{"formula": "K10Zn4Ge4S17", "sg": "I-4m2", "xc": "HSE06", "magnetic moment [μ_B/atom]": 0.00}
{"formula": "AsCoTe(210) slab", "sg": "P213", "case": "without spin polarization", "xc": "r²SCAN+rVV10", "surface energy γ [J/m^2]": 1.30}